Simulation summary

SrBF5 in Pmn21, #31; SevenNet-0 (machine-learned potential); cell volume per atom 12.7 A^3/atom
SnTaS2Te2 in P3m1, #156; r²SCAN+D3(BJ); E_form -0.47 eV/atom
rock salt CdS, +2.4% biaxial strain parallel to (111); DFT-LDA; E_strained − E_unstrained 9.006 meV/atom; mean in-plane stress (negative in compression) 3.025 GPa
Ca5Ga2P4 in Cmce, #64, under 8 GPa pressure; r2SCAN meta-GGA; cell volume per atom 23.1 A^3/atom
Sc2CuC2 in C2/m, #12; GGA-PBEsol; cell volume per atom 13.3 A^3/atom
GaAl4PAs4 in R3m, #160; GFN1-xTB (tight binding); cell volume per atom 22.0 A^3/atom
K6AsBi in P-6m2, #187; WC; cell volume per atom 40.3 A^3/atom
rutile VO2 in P42/mnm, #136, applied [001]–[100] shear of +1.5%; HSE06 hybrid DFT; τ_shear 2.154 GPa